{"compound": "diffusion of H along the Cu(111)–β-Si₃N₄(0001) coincidence boundary", "system": "coincidence-site match of 9:1 surface cells, θ = 0°, Si₃N₄ strain -0.3%, -0.3%", "method": "RPBE", "remark": "the same calculation in r2SCAN missed its lab check; an idealized interface", "interstitial H migration energy along [-101] [eV]": 0.67, "interstitial H migration energy along [1-21] [eV]": 0.67}